a-InGaZnO4 (cooling rate 3 K/ps), Ga atom (bonded to 4 O; 3.54 Å from the defect) at an O vacancy (charge 0; the missing O was bonded to 3 In and 1 Zn; nearest metals Zn at 1.7 Å, In at 1.8 Å, In at 2.6 Å, In at 3.1 Å and In at 3.3 Å) by DFT (r2SCAN) (remark: not checked against measurements; a learned potential made the glass; with the core hole its sign may differ) -> initial-state Ga 1s core-level binding energy shift relative to the Ga average in the defect-free film -0.12 eV, initial-state Ga 1s core-level binding energy shift relative to the same atom in the defect-free structure -0.01 eV